Computed values

According to ωB97M-V/SMD//B3LYP-D4, the aqueous oxidation of the Si-H bond of Si(CH3)3-H (a cluster model of hydrogen-rich SiC or SiCO) by H2O2 (3 further explicit waters, etchant at 1 mol/L, one-step oxidation) (remark: this method missed its lab check; the change with temperature is unreliable; B3LYP-D4 and ωB97M-V disagree, so the saddle may be misplaced; probably too high, as this functional overestimates saddles with a long O-O bond) has a free energy of activation ΔG_act (80 °C, max. rise from reactants or any prior minimum) of 174.1 kJ/mol and a lg(k/s⁻¹) per bond from Eyring theory at 80 °C and c(etchant) = 1 mol/L of -12.9.